DFT (PBEsol) predicts that MnBiO3 (space group Pm-3m) has an average DOS within approximately ±0.2 eV of the Fermi level of 0.282 states/eV per atom, a spin polarization near the Fermi level of -22.45 % and a maximum local spin moment of 3.028 μ_B. Experiment gives MnBiO3 (monoclinic perovskite, C2) an ordered moment of 3.2 μB (for Mn, 20 K, neutron powder diffraction).